Simulation summary

bare α-quartz SiO2(0001) closed by siloxane bridges, etch step (*O)SiF3 + Cl2(g) → *OCl + SiClF3(g) (Cl2 breaking the last Si-O back bond; once the site has reacted with 3 HF), 1.44 nm² cell by transition-state theory on rev-vdW-DF2//r2SCAN+rVV10 (remark: r2SCAN+rVV10 missed its lab check on barriers; a lower path may exist) → base-10 logarithm of the reaction rate in s⁻¹ per unoccupied site, starting from the gaseous reactant at 1 Torr and 25 °C -37.2, base-10 logarithm of the reaction rate in s⁻¹ per unoccupied site, starting from the gaseous reactant at 1 Torr and 250 °C -20.4, base-10 logarithm of the reaction rate in s⁻¹ per unoccupied site, starting from the gaseous reactant at 1 Torr and 600 °C -11.3, base-10 logarithm of the first-order rate constant in s⁻¹ for reaction of the adsorbed reactant at 25 °C -30.7, base-10 logarithm of the first-order rate constant in s⁻¹ for reaction of the adsorbed reactant at 250 °C -12.8
fivefold site of GaF3(01-12), ligand transfer F* + BCl3 → Cl* + BFCl2, which hands Cl to a top Ga atom (originally bonded to 5 F; already with 2 Cl in place of as many F), 2.01 nm² cell by transition-state theory on r2SCAN+rVV10 (remark: this method missed its lab check on barriers; a higher saddle may lie on the way; other bonds change too; the saddle covers only a later part of the step) → log10 of the rate per vacant site in s⁻¹ for barrier crossing from the gas phase, 1 Torr and 250 °C -6.9, log10 of the rate per vacant site in s⁻¹ for barrier crossing from the gas phase, 1 Torr and 350 °C -5.7, log10 of the first-order rate constant in s⁻¹ for reaction of the adsorbed reactant at 150 °C -10.3, log10 of the first-order rate constant in s⁻¹ for reaction of the adsorbed reactant at 250 °C -5.8, log10 of the first-order rate constant in s⁻¹ for reaction of the adsorbed reactant at 350 °C -2.8
slab of Si(110) whose top-layer atoms are each capped with one H, etch step (*Si)(*SiH)2Si(NH2) + HF(g) → (*Si)(*SiH)SiF(NH2) + *SiH2 (HF breaking the Si-Si chain bond), 1.25 nm² cell by transition-state theory on HSE06-D3(BJ)//r2SCAN+rVV10 (remark: r2SCAN+rVV10 missed its lab check on barriers) → base-10 logarithm of the reaction rate in s⁻¹ per unoccupied site, starting from the gaseous reactant at 1 Torr and 25 °C -25.1, base-10 logarithm of the reaction rate in s⁻¹ per unoccupied site, starting from the gaseous reactant at 1 Torr and 250 °C -13.3, base-10 logarithm of the reaction rate in s⁻¹ per unoccupied site, starting from the gaseous reactant at 1 Torr and 600 °C -6.9, base-10 logarithm of the first-order rate constant in s⁻¹ for reaction of the adsorbed reactant at 25 °C -22.8, base-10 logarithm of the first-order rate constant in s⁻¹ for reaction of the adsorbed reactant at 250 °C -7.7, base-10 logarithm of the first-order rate constant in s⁻¹ for reaction of the adsorbed reactant at 600 °C 0.4
clean GaAs(001) β2(2×4), reaction Sb(CH3)3(g) → Sb(CH3)2* + CH3* (dissociative adsorption; Sb(CH3)2 goes to the As atom and CH3 to the Ga atom) at a threefold atom at the trench's edge and the dimer atom that it bears (bare Ga and bare As), 2.55 nm² cell by transition-state theory on rev-vdW-DF2//r2SCAN+rVV10 (remark: r2SCAN+rVV10 missed its lab check on barriers; a higher saddle may lie on the way; a lower path may exist) → log₁₀ of the rate of crossing the barrier from the gas, per free site, in s⁻¹, at p = 1 Torr and T = 400 °C -5.3, log₁₀ of the rate of crossing the barrier from the gas, per free site, in s⁻¹, at p = 1 Torr and T = 550 °C -4.2, log₁₀ of the rate of crossing the barrier from the gas, per free site, in s⁻¹, at p = 1 Torr and T = 700 °C -3.5, log₁₀ of the first-order rate constant for reaction from the adsorbed state, in s⁻¹, at 400 °C 0.1, log₁₀ of the first-order rate constant for reaction from the adsorbed state, in s⁻¹, at 550 °C 2.3, log₁₀ of the first-order rate constant for reaction from the adsorbed state, in s⁻¹, at 700 °C 3.8
bare TiC(100) surface, etch step CCl4(g) → CCl3 (on 2 Ti) + Cl (on 1 Ti), where the CCl3 is held only through its Cl, with no bond from its C to the surface (CCl4 breaking its C-Cl bond), 1.21 nm² cell by transition-state theory on r2SCAN+rVV10 (remark: not checked against measurements) → log10 of the rate per vacant site in s⁻¹ for barrier crossing from the gas phase, 1 Torr and 600 °C 4.1, log10 of the first-order rate constant in s⁻¹ for reaction of the adsorbed reactant at 25 °C 7.0, log10 of the first-order rate constant in s⁻¹ for reaction of the adsorbed reactant at 250 °C 9.7, log10 of the first-order rate constant in s⁻¹ for reaction of the adsorbed reactant at 600 °C 11.2
(100) face of germanium in the 2×1 reconstruction, with each dimer passivated by one OH and one H and OH confined to one side of the row, etch step (*Ge)2(*GeH)Ge(OH) + HBr(g) → (*Ge)2GeBr(OH) + *GeH2 (HBr breaking the Ge-Ge dimer bond), at the Ge that starts bonded to O at 1.80, Ge at 2.44, Ge at 2.45 and Ge at 2.51 Å, whose 2.51 Å bond breaks, 1.28 nm² cell by transition-state theory on RPBE//r2SCAN+rVV10 (remark: r2SCAN+rVV10 missed its lab check on barriers; a higher saddle may lie on the way) → base-10 logarithm of the reaction rate in s⁻¹ per unoccupied site, starting from the gaseous reactant at 1 Torr and 250 °C -8.7, base-10 logarithm of the reaction rate in s⁻¹ per unoccupied site, starting from the gaseous reactant at 1 Torr and 600 °C -4.1
AlN(10-10) with adsorbed NH2 (one per top Al) and H (one per top N), reaction N-AlMe(OiPr)* + N2H4 → N-Al(OiPr)(NHNH2)* + CH4 (co-reactant's ligand exchange; following N-H* + AlMe2(OiPr) → N-AlMe(OiPr)* + CH4; the grafted Al is bonded to one N and one NH2 of the surface), 0.93 nm² cell by transition-state theory on rev-vdW-DF2//r2SCAN+rVV10 (remark: r2SCAN+rVV10 missed its lab check on barriers; a higher saddle may lie on the way; a lower path may exist) → log₁₀ of the rate of crossing the barrier from the gas, per free site, in s⁻¹, at p = 1 Torr and T = 100 °C -12.0, log₁₀ of the rate of crossing the barrier from the gas, per free site, in s⁻¹, at p = 1 Torr and T = 200 °C -9.0, log₁₀ of the rate of crossing the barrier from the gas, per free site, in s⁻¹, at p = 1 Torr and T = 300 °C -7.1, log₁₀ of the rate of crossing the barrier from the gas, per free site, in s⁻¹, at p = 1 Torr and T = 400 °C -5.6, log₁₀ of the first-order rate constant for reaction from the adsorbed state, in s⁻¹, at 100 °C -7.4, log₁₀ of the first-order rate constant for reaction from the adsorbed state, in s⁻¹, at 200 °C -3.1
bare GaSb(110), etch step *Ga + *SbH2 + HF(g) → *Ga-F + SbH3(g) (HF turning SbH2 into SbH3; once the site has reacted with 2 HF), 1.58 nm² cell by transition-state theory on rev-vdW-DF2//r2SCAN+rVV10 (remark: not checked against measurements; a higher saddle may lie on the way; the products lie above the transition state; the reference surface relaxed to a lower form) → log10 of the rate per vacant site in s⁻¹ for barrier crossing from the gas phase, 1 Torr and 25 °C -2.7, log10 of the rate per vacant site in s⁻¹ for barrier crossing from the gas phase, 1 Torr and 250 °C -0.6, log10 of the rate per vacant site in s⁻¹ for barrier crossing from the gas phase, 1 Torr and 600 °C 0.6, log10 of the first-order rate constant in s⁻¹ for reaction of the adsorbed reactant at 25 °C 0.1, log10 of the first-order rate constant in s⁻¹ for reaction of the adsorbed reactant at 250 °C 5.1, log10 of the first-order rate constant in s⁻¹ for reaction of the adsorbed reactant at 600 °C 7.9
HfF4(100) facet, ligand transfer F* + SiCl4 → Cl* + SiFCl3, which hands Cl to a top Hf atom (originally bonded to 6 F; already with 1 Cl in place of as many F), 1.52 nm² cell by transition-state theory on HSE06-D3(BJ)//r2SCAN+rVV10 (remark: r2SCAN+rVV10 missed its lab check on barriers) → log10 of the rate per vacant site in s⁻¹ for barrier crossing from the gas phase, 1 Torr and 150 °C -4.5, log10 of the rate per vacant site in s⁻¹ for barrier crossing from the gas phase, 1 Torr and 250 °C -3.6, log10 of the rate per vacant site in s⁻¹ for barrier crossing from the gas phase, 1 Torr and 350 °C -2.9, log10 of the first-order rate constant in s⁻¹ for reaction of the adsorbed reactant at 150 °C 0.9, log10 of the first-order rate constant in s⁻¹ for reaction of the adsorbed reactant at 250 °C 2.9, log10 of the first-order rate constant in s⁻¹ for reaction of the adsorbed reactant at 350 °C 4.3
hydroxylated rutile SnO2(110), with 4.7 terminal OH and 4.7 bridging OH per nm², reaction OH* + AcOH → OAc* + H2O (surface group's replacement), 1.29 nm² cell by transition-state theory on ωB97M-V//r2SCAN+rVV10 (remark: not checked against measurements; sensitive to the slab's thickness) → log₁₀ of the rate of crossing the barrier from the gas, per free site, in s⁻¹, at p = 1 Torr and T = 100 °C -4.8, log₁₀ of the rate of crossing the barrier from the gas, per free site, in s⁻¹, at p = 1 Torr and T = 200 °C -3.9, log₁₀ of the rate of crossing the barrier from the gas, per free site, in s⁻¹, at p = 1 Torr and T = 300 °C -3.3, log₁₀ of the rate of crossing the barrier from the gas, per free site, in s⁻¹, at p = 1 Torr and T = 400 °C -2.8, log₁₀ of the first-order rate constant for reaction from the adsorbed state, in s⁻¹, at 100 °C -1.4, log₁₀ of the first-order rate constant for reaction from the adsorbed state, in s⁻¹, at 200 °C 1.4
bare α-Al2O3(0001), reaction SiCl4 → SiCl3* + Cl* (dissociative adsorption), 1.37 nm² cell by transition-state theory on HSE06-D3(BJ)//r2SCAN+rVV10 (remark: r2SCAN+rVV10 missed its lab check on barriers) → base-10 logarithm of the forward reaction rate (s⁻¹ per vacant site) for the gaseous reactant at 1 Torr and 100 °C 1.9, base-10 logarithm of the forward reaction rate (s⁻¹ per vacant site) for the gaseous reactant at 1 Torr and 200 °C 1.8, base-10 logarithm of the forward reaction rate (s⁻¹ per vacant site) for the gaseous reactant at 1 Torr and 300 °C 1.7, base-10 logarithm of the forward reaction rate (s⁻¹ per vacant site) for the gaseous reactant at 1 Torr and 400 °C 1.6, log10 of the first-order rate constant in s⁻¹ for barrier crossing from the adsorbed state at 100 °C 2.0, log10 of the first-order rate constant in s⁻¹ for barrier crossing from the adsorbed state at 200 °C 4.1
(2×1)-reconstructed Si0.5Ge0.5(100) surface with each dimer atom terminated by one hydrogen atom, etch step (*Ge)2(*SiH)Ge• + COF2(g) → (*Ge)2(*SiH)GeF + COF(g) (the dangling bond taking F from COF2), 1.22 nm² cell by transition-state theory on HSE06-D3(BJ)//r2SCAN+rVV10 with a ωB97M-V cluster correction (remark: r2SCAN+rVV10 missed its lab check on barriers; one random arrangement of the alloy; semilocal DFT tends to lower or remove radicals' barriers) → base-10 logarithm of the reaction rate in s⁻¹ per unoccupied site, starting from the gaseous reactant at 1 Torr and 25 °C -21.5, base-10 logarithm of the reaction rate in s⁻¹ per unoccupied site, starting from the gaseous reactant at 1 Torr and 250 °C -11.1, base-10 logarithm of the reaction rate in s⁻¹ per unoccupied site, starting from the gaseous reactant at 1 Torr and 600 °C -5.3, base-10 logarithm of the first-order rate constant in s⁻¹ for reaction of the adsorbed reactant at 25 °C -14.0, base-10 logarithm of the first-order rate constant in s⁻¹ for reaction of the adsorbed reactant at 250 °C -2.6